| formula | symmetry | system | theory | remark | surface energy per unit area [J m-2] |
|---|---|---|---|---|---|
| Zr3RuZn2 | P-3m1 | (10-10) surface, 8.0 Å film | r2SCAN+SOC | doubtful: it includes the strain energy of another functional's geometry | 1.77 |
| orthorhombic Ni1 P1 Ta1(1 0 0) | Pnma | 12.1-Å-thick slab | DFT-PBEsol | - | 2.76 |
| tetragonal Cu4 Pd1 Zn5(1 1 0) | P4/mmm | 8.3-Å-thick slab | r2SCAN+D3(BJ) | doubtful: it includes the strain energy of another functional's geometry | 1.79 |
| monoclinic Mo3 Nb2 W2(0 0 1) | C2/m | 21.1-Å-thick slab | PET-MAD-S 1.6 (machine-learned potential) | - | 3.47 |
| tetragonal Ag1 Ti2(1 0 1) | I4/mmm | 8.4-Å-thick slab | DFT (LDA) | doubtful: it includes the strain energy of another functional's geometry | 2.32 |
| monoclinic Fe1 Ga2 Y8(1 1 0) | C2/m | 4.8-Å-thick slab | DFT (r2SCAN) | - | 0.90 |
| tetragonal As1 Cr2(0 0 1) | P4/nmm | 18.7-Å-thick slab | PET-OMat-S (machine-learned potential) | - | 1.01 |
| orthorhombic As1 Au1 K1 Rb1(1 1 0) | Ama2 | 7.3-Å-thick slab | DFT-PBEsol | - | 0.47 |
| tetragonal In1 Pt8(1 0 0) | I4/mmm | 8.4-Å-thick slab | HSE12s | doubtful: it includes the strain energy of another functional's geometry | 2.06 |
| monoclinic O4 Sr1 Te1(0 1 0) | P2/c | 18.1-Å-thick slab | r2SCAN+rVV10 | - | 0.62 |
| trigonal Fe1 Mo2 O8 Rb1(10-10) | P-3 | 14.8-Å-thick slab | DFT-PBEsol | not the ground state | 1.51 |
| trigonal Hg1 P1 Sb1(11-20) | P3m1 | 9.6-Å-thick slab | DFT (r2SCAN) | - | 0.09 |
| orthorhombic As1 Ca1 Li1(0 0 1) | Pnma | 7.8-Å-thick slab | DFT (r2SCAN) | - | 0.86 |
| hexagonal K1 Sb1 Sr1(10-10) | P63/mmc | 10.0-Å-thick slab | DFT-PBEsol | - | 0.88 |
| cubic Al2 O1 Y6(1 1 1) | Fm-3m | 10.9-Å-thick slab | DFT (r2SCAN) | - | 1.14 |
| rhombohedral Ag1 Cu4 Pt2(11-20) | R3m | 6.7-Å-thick slab | DFT (r2SCAN) | - | 1.74 |
| tetragonal Al3 Ga1 La1(1 0 0) | I4mm | 10.6-Å-thick slab | PET-OMAD-S (machine-learned potential) | - | 0.79 |
| monoclinic Cl1 Cs1 O2 Rb1(0 1 0) | Cm | 9.7-Å-thick slab | DFT (LDA) | doubtful: it includes the strain energy of another functional's geometry | 0.21 |
| hexagonal Hf1 Pd1 Si1(10-10) | P-62m | 18.9-Å-thick slab | DFT (r2SCAN) | - | 2.04 |
| orthorhombic Cs2 Si1 Zn1(0 1 0) | Cmcm | 19.4-Å-thick slab | HSE12s | doubtful: it includes the strain energy of another functional's geometry | 0.34 |
| trigonal Co1 Cu4 Pt1(10-10) | P-3m1 | 6.7-Å-thick slab | EAM (force field) | - | 2.00 |
| monoclinic Ga1 Ni4 Ta1(0 1 0) | C2/m | 3.9-Å-thick slab | DFT (r2SCAN) | - | 2.69 |
| tetragonal ordered YGa0.2Al0.8(1 1 0) | P4/mmm | 10.1-Å-thick slab | MACE-MPA-0 (machine-learned potential) | - | 1.13 |
| rhombohedral Sc2 Se1 Si1(11-20) | R-3m | 3.8-Å-thick slab | r2SCAN+SOC | - | 1.15 |
| cubic Pd12 W1(0 0 1) | Im-3 | 7.3-Å-thick slab | PET-MAD-S 1.6 (machine-learned potential) | - | 1.93 |
| orthorhombic Ge1 Nb1 Pt1(0 1 0) | Pnma | 3.9-Å-thick slab | DFT-PBEsol | - | 1.97 |
| BeZnS2 | Pmn21 | (100) surface, 10.8 Å film | PET-MAD-S 1.6 (machine-learned potential) | - | 0.55 |
| Ti4FeNi | Cmmm | (010) surface, 14.3 Å film | PET-OMat-S (machine-learned potential) | - | 1.78 |
| orthorhombic Ga3 Y4 Zn1(1 0 0) | Imm2 | 7.9-Å-thick slab | PET-OMAD-S (machine-learned potential) | - | 1.14 |
| monoclinic Hf1 O6 V2(1 1 0) | C2/m | 12.9-Å-thick slab | DFT (r2SCAN) | - | 0.96 |
| inverse Heusler Fe2CoSi(1 1 0) | - | 7.8-Å-thick slab | DFT-PBEsol | - | 2.59 |
| tetragonal Ir2 V1(1 0 1) | I41/amd | 11.2-Å-thick slab | vdW-DF2 | doubtful: it includes the strain energy of another functional's geometry | 2.41 |